Calculated properties

## BaFeSeO6 (P312)
r2SCAN results
remark: doubtful
hole conductivity effective mass (directional harmonic mean): 3.081 m0
maximum atom-resolved spin moment: 1.709 μ_B

## rhombohedral PdAu₂Sn₄ (R-3m)
r2SCAN results
lowest q = 0 optical phonon frequency ν_opt (minus sign if imaginary): 19.79 cm⁻¹

## Ni2CuIn (P4/mmm)
PBEsol results
ΔE_f: -0.08 eV atom⁻¹

## NiAs-type TiAs (P63/mmc), at 8 GPa
HSE06 results
calculated energy gap: 0.00 eV

## hexagonal CaBi (P6₃/mmc)
PET-OMat-S (machine-learned potential) results
remark: without LO-TO splitting
highest phonon wavenumber at q = 0 (without LO–TO splitting): 174 cm⁻¹

## trigonal HfPt₂Se₅Te (P3m1), (0001) plane strained biaxially by -1.6%
r2SCAN+D3(BJ) results
average volume per atom: 23.5 Å3/atom

## Y2LuAlS6 (R3)
optB88-vdW results
hole conductivity effective mass (directional harmonic mean): 0.545 m0

## trigonal Ti₂W₃CN₄ (P3m1)
PBEsol results
lowest q = 0 optical phonon frequency ν_opt (minus sign if imaginary): 85.39 cm⁻¹
ab-plane electron-phonon resistivity at 300 K: 24.78 uOhm cm
phonon-limited resistivity along the c axis at 300 K: 100.3 uOhm cm
e-ph coupling constant: 0.273
electron mean free path at 300 K: 6.895 nm